| formula | case | functional | remark | result |
|---|---|---|---|---|
| amorphous In-Ga-Zn-O (In:Ga:Zn = 2:1:3) | O atom (neighbours Zn at 2.04 Å (which has 5 O), In at 2.07 Å (3 O), In at 2.18 Å (6 O), In at 2.27 Å (6 O); 2.77 Å from the defect) at an O vacancy (charge +1; the missing O was bonded to 1 In and 2 Zn; nearest metals In at 1.4 Å, Zn at 2.5 Å, Zn at 2.8 Å, In at 3.0 Å and Zn at 3.2 Å) | LAK on r2SCAN geometries | a learned potential made the glass; this form is never the stable one in HSE06 | spin-up minus spin-down s-electron count in the atomic PAW sphere 0.005 electrons; spin-up minus spin-down p occupancy of the atom's PAW sphere 0.078 electrons |
| a-InGaZnO₄ (low density, 5.53 g/cc) | In atom (neighbours O at 2.09, 2.17, 2.20 and 2.21 Å; nearest metal Zn at 2.85 Å; 1.83 Å from the defect) with the most spin in its sphere at an O vacancy holding one H (charge 0; as H on metal; the missing O was bonded to 3 In and 1 Zn; nearest metals In at 1.8 Å, Zn at 2.2 Å, In at 2.5 Å, In at 2.7 Å and In at 2.8 Å) | HSE06 on r2SCAN geometries | a learned potential made the glass; it may ionize in a larger cell; this form is never the stable one in HSE06 | spin-up minus spin-down s-electron count in the atomic PAW sphere 0.099 electrons; spin-up minus spin-down p occupancy of the atom's PAW sphere 0.075 electrons; local d spin magnetization in the PAW sphere 0.016 electrons |
| amorphous gallium zinc oxide with an atomic Ga:Zn ratio of 5:1 | Ga atom (neighbours O at 1.84, 1.84 and 1.94 Å; nearest metal Ga at 3.01 Å; 1.75 Å from the defect) with the most spin in its sphere at an O vacancy (charge +1; the missing O was bonded to 3 Ga; nearest metals Ga at 1.8 Å, Ga at 1.9 Å, Ga at 2.9 Å, Zn at 3.7 Å and Ga at 3.7 Å) | r²SCAN | a learned potential made the glass; this form is never the stable one in HSE06 | spin-up minus spin-down s-electron count in the atomic PAW sphere 0.158 electrons; spin-up minus spin-down p occupancy of the atom's PAW sphere 0.126 electrons; local d spin magnetization in the PAW sphere -0.002 electrons |
| amorphous In-Ga-Zn-O (In:Ga:Zn = 2:3:1) | In atom (neighbours O at 2.07, 2.13, 2.13, 2.19 and 2.48 Å; nearest metal Ga at 3.09 Å; 4.04 Å from the defect) at an O vacancy holding two H (charge +1; as H2; the missing O was bonded to 1 In, 2 Ga and 1 Zn; nearest metals Ga at 2.1 Å, Ga at 2.3 Å, In at 2.4 Å, Zn at 2.8 Å and Ga at 3.4 Å) | HSE06 on r2SCAN geometries | a learned potential made the glass; this form is never the stable one in HSE06 | spin-up minus spin-down s-electron count in the atomic PAW sphere 0.003 electrons; spin-up minus spin-down p occupancy of the atom's PAW sphere 0.000 electrons; local d spin magnetization in the PAW sphere 0.000 electrons |
| amorphous In-Ga-Zn-O (In:Ga:Zn = 1:3:6) | O atom (neighbours Ga at 1.85 Å (which has 4 O), Ga at 1.86 Å (3 O), Zn at 2.07 Å (5 O); 3.06 Å from the defect) at an O vacancy (charge +1; the missing O was bonded to 2 Ga and 1 Zn; nearest metals Ga at 1.1 Å, Ga at 2.1 Å, Zn at 2.4 Å, Zn at 3.1 Å and Zn at 3.6 Å) | HSE06 on r2SCAN geometries | a learned potential made the glass; this form is never the stable one in HSE06 | spin-up minus spin-down s-electron count in the atomic PAW sphere 0.005 electrons; spin-up minus spin-down p occupancy of the atom's PAW sphere 0.078 electrons |
| amorphous gallium zinc oxide with an atomic Ga:Zn ratio of 1:1 | Ga atom (neighbours O at 1.80, 1.82 and 1.83 Å; nearest metal Ga at 3.06 Å; 1.78 Å from the defect) at an O vacancy (charge +1; the missing O was bonded to 3 Ga; nearest metals Ga at 1.8 Å, Ga at 2.0 Å, Ga at 2.1 Å, Zn at 3.3 Å and Zn at 3.6 Å) | r²SCAN | a learned potential made the glass; this form is never the stable one in HSE06 | spin-up minus spin-down s-electron count in the atomic PAW sphere 0.012 electrons; spin-up minus spin-down p occupancy of the atom's PAW sphere 0.026 electrons; local d spin magnetization in the PAW sphere 0.013 electrons |
| amorphous In-Ga-Zn-O (In:Ga:Zn = 1:4:1) | H atom (neighbours Ga at 1.74 Å (which has 4 O), Ga at 1.81 Å (4 O); nearest O at 2.44 and 2.44 Å) at an O vacancy holding one H (charge 0; as H on metal; the missing O was bonded to 3 Ga; nearest metals Ga at 1.8 Å, Ga at 2.0 Å, Ga at 2.3 Å, In at 2.9 Å and Zn at 3.1 Å) | HSE06 on r2SCAN geometries | a learned potential made the glass; the structure isn't a minimum in HSE06; this form is never the stable one in HSE06 | spin-up minus spin-down s-electron count in the atomic PAW sphere 0.003 electrons |
| amorphous In-Ga-Zn-O (In:Ga:Zn = 2:1:1) | Zn atom (neighbours O at 1.91, 1.97, 1.97 and 2.06 Å; H at 1.80 Å; nearest metal Ga at 2.93 Å; 1.8 Å from the defect) at interstitial H (charge 0; as H on metal; nearest metals Zn at 1.8 Å, Zn at 1.9 Å, In at 2.0 Å, Zn at 2.4 Å and Ga at 3.2 Å) | LAK on r2SCAN geometries | a learned potential made the glass; this form is never the stable one in HSE06 | spin-up minus spin-down s-electron count in the atomic PAW sphere -0.007 electrons; spin-up minus spin-down p occupancy of the atom's PAW sphere -0.009 electrons; local d spin magnetization in the PAW sphere 0.073 electrons |
| amorphous In-Ga-Zn-O (In:Ga:Zn = 1:3:2) | Zn atom (neighbours O at 1.92, 2.01, 2.03 and 2.25 Å; H at 1.60 Å; nearest metal Zn at 2.81 Å; 1.6 Å from the defect) at interstitial H (charge 0; as H on metal; nearest metals Zn at 1.6 Å, Ga at 2.5 Å, Zn at 2.8 Å, Ga at 3.0 Å and In at 3.2 Å) | r²SCAN | a learned potential made the glass; the structure isn't a minimum in HSE06; this form is never the stable one in HSE06 | spin-up minus spin-down s-electron count in the atomic PAW sphere 0.006 electrons; spin-up minus spin-down p occupancy of the atom's PAW sphere 0.010 electrons; local d spin magnetization in the PAW sphere 0.121 electrons |
| amorphous In-Ga-Zn-O (In:Ga:Zn = 3:1:1) | In atom (neighbours O at 2.09, 2.09, 2.10, 2.16 and 2.21 Å; nearest metal Zn at 3.09 Å; 4.26 Å from the defect) at an O vacancy holding one H (charge 0; as H on metal; the missing O was bonded to 2 In, 1 Ga and 1 Zn; nearest metals In at 2.0 Å, In at 2.1 Å, In at 2.5 Å, Zn at 2.6 Å and Ga at 3.2 Å) | r²SCAN | a learned potential made the glass; this form is never the stable one in HSE06 | spin-up minus spin-down s-electron count in the atomic PAW sphere 0.001 electrons; spin-up minus spin-down p occupancy of the atom's PAW sphere 0.001 electrons; local d spin magnetization in the PAW sphere 0.001 electrons |
| amorphous In-Ga-Zn-O (In:Ga:Zn = 2:1:2) | Zn atom (neighbours O at 1.89, 1.90 and 1.97 Å; nearest metal Ga at 2.89 Å; 2.1 Å from the defect) at an O vacancy (charge +1; the missing O was bonded to 1 In, 1 Ga and 1 Zn; nearest metals Ga at 1.9 Å, Zn at 2.1 Å, Zn at 2.6 Å, In at 3.0 Å and Ga at 3.7 Å) | HSE06 on r2SCAN geometries | a learned potential made the glass; this form is never the stable one in HSE06 | spin-up minus spin-down s-electron count in the atomic PAW sphere 0.026 electrons; spin-up minus spin-down p occupancy of the atom's PAW sphere 0.043 electrons; local d spin magnetization in the PAW sphere 0.012 electrons |
| amorphous indium zinc oxide with an atomic In:Zn ratio of 1:5 | H atom (neighbours Zn at 1.67 Å (which has 4 O), Zn at 1.73 Å (4 O); nearest O at 2.18 and 2.38 Å) with the most spin in its sphere at interstitial H (charge 0; as H on metal; nearest metals Zn at 1.7 Å, Zn at 1.7 Å, Zn at 2.6 Å, Zn at 2.8 Å and Zn at 2.9 Å) | LAK on r2SCAN geometries | a learned potential made the glass; this form is never the stable one in HSE06 | spin-up minus spin-down s-electron count in the atomic PAW sphere 0.171 electrons |
| amorphous In-Ga-Zn oxide (In:Ga:Zn = 1:2:1) | O atom (neighbours Ga at 1.85 Å (which has 4 O), Ga at 1.86 Å (3 O), Zn at 2.02 Å (4 O); 3.07 Å from the defect) at an O vacancy (charge +1; the missing O was bonded to 3 Ga; nearest metals Ga at 1.7 Å, Ga at 2.7 Å, Ga at 3.2 Å, Zn at 3.3 Å and Zn at 3.4 Å) | LAK on r2SCAN geometries | a learned potential made the glass; this form is never the stable one in HSE06 | spin-up minus spin-down s-electron count in the atomic PAW sphere 0.007 electrons; spin-up minus spin-down p occupancy of the atom's PAW sphere 0.069 electrons |
| Ga₂O₃ in the amorphous state | Ga atom (neighbours O at 1.82, 1.88, 1.89 and 1.92 Å; nearest metal Ga at 3.15 Å; 4.19 Å from the defect) at an O vacancy (charge +1; the missing O was bonded to 3 Ga; nearest metals Ga at 1.8 Å, Ga at 1.8 Å, Ga at 2.8 Å, Ga at 3.1 Å and Ga at 3.6 Å) | r²SCAN | a learned potential made the glass; this form is never the stable one in HSE06 | spin-up minus spin-down s-electron count in the atomic PAW sphere 0.003 electrons; spin-up minus spin-down p occupancy of the atom's PAW sphere 0.003 electrons; local d spin magnetization in the PAW sphere 0.001 electrons |
| amorphous In-Ga-Zn-O (In:Ga:Zn = 1:1:2) | Ga atom (neighbours O at 1.82, 1.82, 1.86 and 1.88 Å; nearest metal Ga at 2.99 Å; 4.59 Å from the defect) at an O vacancy (charge +1; the missing O was bonded to 1 In, 1 Ga and 1 Zn; nearest metals Ga at 1.6 Å, In at 2.0 Å, Zn at 2.4 Å, Zn at 3.2 Å and Zn at 3.3 Å) | LAK on r2SCAN geometries | a learned potential made the glass; this form is never the stable one in HSE06 | spin-up minus spin-down s-electron count in the atomic PAW sphere 0.001 electrons; spin-up minus spin-down p occupancy of the atom's PAW sphere 0.001 electrons; local d spin magnetization in the PAW sphere 0.001 electrons |
| amorphous In-Ga oxide (In:Ga = 3:1) | In atom (neighbours O at 2.07, 2.09, 2.11, 2.13 and 2.36 Å; nearest metal In at 3.26 Å; 1.96 Å from the defect) at an O vacancy holding one H (charge 0; as H on metal; the missing O was bonded to 4 In; nearest metals In at 1.9 Å, In at 2.0 Å, In at 2.4 Å, In at 3.8 Å and In at 3.8 Å) | r²SCAN | a learned potential made the glass; it may ionize in a larger cell; this form is never the stable one in HSE06 | spin-up minus spin-down s-electron count in the atomic PAW sphere 0.015 electrons; spin-up minus spin-down p occupancy of the atom's PAW sphere 0.012 electrons; local d spin magnetization in the PAW sphere 0.006 electrons |
| amorphous indium gallium oxide with an atomic In:Ga ratio of 1:2 | In atom (neighbours O at 2.12, 2.12, 2.13, 2.17, 2.39 and 2.47 Å; nearest metal Ga at 3.19 Å; 4.44 Å from the defect) at an O vacancy (charge +1; the missing O was bonded to 3 Ga; nearest metals Ga at 1.6 Å, Ga at 1.9 Å, Ga at 2.2 Å, In at 3.2 Å and Ga at 3.7 Å) | r²SCAN | a learned potential made the glass; this form is never the stable one in HSE06 | spin-up minus spin-down s-electron count in the atomic PAW sphere 0.005 electrons; spin-up minus spin-down p occupancy of the atom's PAW sphere 0.003 electrons; local d spin magnetization in the PAW sphere 0.001 electrons |
| amorphous In-Ga-Zn oxide (In:Ga:Zn = 1:1:4) | In atom (neighbours O at 2.11, 2.16, 2.19, 2.30, 2.31 and 2.33 Å; nearest metal Zn at 3.01 Å; 4.56 Å from the defect) at an O vacancy (charge +1; the missing O was bonded to 1 Ga and 2 Zn; nearest metals Zn at 1.8 Å, Ga at 1.9 Å, Zn at 2.3 Å, Zn at 3.5 Å and Zn at 3.6 Å) | LAK on r2SCAN geometries | a learned potential made the glass; this form is never the stable one in HSE06 | spin-up minus spin-down s-electron count in the atomic PAW sphere 0.001 electrons; spin-up minus spin-down p occupancy of the atom's PAW sphere 0.002 electrons; local d spin magnetization in the PAW sphere 0.001 electrons |
| amorphous indium zinc oxide with an atomic In:Zn ratio of 1:2 | Zn atom (neighbours O at 1.93, 1.93 and 1.94 Å; H at 1.78 Å; nearest metal Zn at 3.07 Å; 1.78 Å from the defect) at interstitial H (charge 0; as H on metal; nearest metals Zn at 1.8 Å, Zn at 1.8 Å, In at 3.0 Å, In at 3.1 Å and Zn at 3.2 Å) | HSE06 on r2SCAN geometries | a learned potential made the glass; the structure isn't a minimum in HSE06; this form is never the stable one in HSE06 | spin-up minus spin-down s-electron count in the atomic PAW sphere -0.008 electrons; spin-up minus spin-down p occupancy of the atom's PAW sphere 0.021 electrons; local d spin magnetization in the PAW sphere 0.044 electrons |
| amorphous In-Ga-Zn-O (In:Ga:Zn = 10:1:1) | In atom (neighbours O at 2.12, 2.12, 2.14, 2.18 and 2.53 Å; H at 2.23 Å; nearest metal In at 3.37 Å; 2.23 Å from the defect) at interstitial H (charge 0; as H on metal; nearest metals Zn at 1.7 Å, In at 2.2 Å, In at 2.8 Å, In at 3.0 Å and Ga at 3.2 Å) | LAK on r2SCAN geometries | a learned potential made the glass; the structure isn't a minimum in HSE06; this form is never the stable one in HSE06 | spin-up minus spin-down s-electron count in the atomic PAW sphere -0.004 electrons; spin-up minus spin-down p occupancy of the atom's PAW sphere -0.001 electrons; local d spin magnetization in the PAW sphere 0.005 electrons |
| amorphous In-Ga oxide (In:Ga = 1:1) | In atom (neighbours O at 2.13, 2.19, 2.20 and 2.37 Å; nearest metal Ga at 3.13 Å; 2.01 Å from the defect) with the most spin in its sphere at an O vacancy (charge +1; the missing O was bonded to 2 In and 1 Ga; nearest metals In at 2.0 Å, Ga at 3.1 Å, In at 3.1 Å, Ga at 3.2 Å and Ga at 3.2 Å) | HSE06 on r2SCAN geometries | a learned potential made the glass; this form is never the stable one in HSE06 | spin-up minus spin-down s-electron count in the atomic PAW sphere 0.279 electrons; spin-up minus spin-down p occupancy of the atom's PAW sphere 0.096 electrons; local d spin magnetization in the PAW sphere 0.000 electrons |
| amorphous In-Ga-Zn-O (In:Ga:Zn = 3:1:2) | O atom (neighbours Zn at 2.00 Å (which has 4 O), In at 2.12 Å (5 O), In at 2.16 Å (4 O), Zn at 2.49 Å (5 O); 2.7 Å from the defect) at an O vacancy (charge +1; the missing O was bonded to 3 In and 1 Zn; nearest metals Zn at 1.7 Å, In at 2.1 Å, In at 2.4 Å, In at 2.7 Å and In at 3.4 Å) | LAK on r2SCAN geometries | a learned potential made the glass; it may ionize in a larger cell; this form is never the stable one in HSE06 | spin-up minus spin-down s-electron count in the atomic PAW sphere 0.007 electrons; spin-up minus spin-down p occupancy of the atom's PAW sphere 0.088 electrons |
| amorphous In-Ga-Zn-O (In:Ga:Zn = 3:2:1) | In atom (neighbours O at 2.14, 2.15, 2.15, 2.19, 2.25 and 2.27 Å; nearest metal Zn at 2.97 Å; 2.95 Å from the defect) at interstitial H (charge 0; as H on metal; nearest metals Zn at 1.7 Å, Ga at 2.5 Å, In at 2.8 Å, Ga at 2.9 Å and In at 2.9 Å) | LAK on r2SCAN geometries | a learned potential made the glass; this form is never the stable one in HSE06 | spin-up minus spin-down s-electron count in the atomic PAW sphere -0.002 electrons; spin-up minus spin-down p occupancy of the atom's PAW sphere -0.003 electrons; local d spin magnetization in the PAW sphere 0.000 electrons |
| amorphous Ga-Zn oxide (Ga:Zn = 2:1) | Ga atom (neighbours O at 1.82, 1.85, 1.85 and 1.87 Å; nearest metal Ga at 3.03 Å; 2.55 Å from the defect) at interstitial H (charge 0; as H on metal; nearest metals Zn at 1.7 Å, Ga at 1.9 Å, Ga at 2.6 Å, Zn at 2.8 Å and Ga at 3.4 Å) | HSE06 on r2SCAN geometries | a learned potential made the glass; the structure isn't a minimum in HSE06; this form is never the stable one in HSE06 | spin-up minus spin-down s-electron count in the atomic PAW sphere -0.002 electrons; spin-up minus spin-down p occupancy of the atom's PAW sphere -0.003 electrons; local d spin magnetization in the PAW sphere -0.001 electrons |
| amorphous indium zinc oxide with an atomic In:Zn ratio of 1:3 | In atom (neighbours O at 2.07, 2.11, 2.11, 2.14 and 2.44 Å; nearest metal Zn at 2.93 Å; 4.7 Å from the defect) at an O vacancy (charge +1; the missing O was bonded to 2 In and 1 Zn; nearest metals Zn at 1.8 Å, In at 2.2 Å, In at 2.3 Å, Zn at 3.2 Å and Zn at 3.3 Å) | HSE06 on r2SCAN geometries | a learned potential made the glass; it may ionize in a larger cell; this form is never the stable one in HSE06 | spin-up minus spin-down s-electron count in the atomic PAW sphere 0.007 electrons; spin-up minus spin-down p occupancy of the atom's PAW sphere 0.004 electrons; local d spin magnetization in the PAW sphere 0.000 electrons |
| amorphous indium gallium oxide with an atomic In:Ga ratio of 2:1 | In atom (neighbours O at 2.09, 2.10, 2.11, 2.17 and 2.21 Å; nearest metal Ga at 3.07 Å; 2.34 Å from the defect) at an O vacancy (charge +1; the missing O was bonded to 4 In; nearest metals In at 1.9 Å, In at 2.1 Å, In at 2.3 Å, In at 2.5 Å and Ga at 3.4 Å) | r²SCAN | a learned potential made the glass; it may ionize in a larger cell; this form is never the stable one in HSE06 | spin-up minus spin-down s-electron count in the atomic PAW sphere 0.009 electrons; spin-up minus spin-down p occupancy of the atom's PAW sphere 0.003 electrons; local d spin magnetization in the PAW sphere 0.004 electrons |
| amorphous In-Ga-Zn-O (In:Ga:Zn = 5:1:3) | O atom (neighbours Ga at 1.81 Å (which has 4 O), Zn at 1.94 Å (4 O), In at 2.27 Å (5 O); 2.98 Å from the defect) at an O vacancy (charge +1; the missing O was bonded to 4 In; nearest metals In at 2.0 Å, In at 2.0 Å, In at 2.3 Å, In at 3.6 Å and In at 3.7 Å) | LAK on r2SCAN geometries | a learned potential made the glass; it may ionize in a larger cell; this form is never the stable one in HSE06 | spin-up minus spin-down s-electron count in the atomic PAW sphere 0.006 electrons; spin-up minus spin-down p occupancy of the atom's PAW sphere 0.045 electrons |
| amorphous gallium zinc oxide with an atomic Ga:Zn ratio of 1:2 | Zn atom (neighbours O at 1.93, 2.07, 2.10 and 2.20 Å; nearest metal Ga at 2.86 Å; 1.91 Å from the defect) at an O vacancy (charge +1; the missing O was bonded to 2 Ga and 1 Zn; nearest metals Ga at 1.7 Å, Zn at 1.9 Å, Zn at 2.5 Å, Ga at 3.2 Å and Zn at 3.6 Å) | LAK on r2SCAN geometries | a learned potential made the glass; this form is never the stable one in HSE06 | spin-up minus spin-down s-electron count in the atomic PAW sphere 0.020 electrons; spin-up minus spin-down p occupancy of the atom's PAW sphere 0.030 electrons; local d spin magnetization in the PAW sphere 0.017 electrons |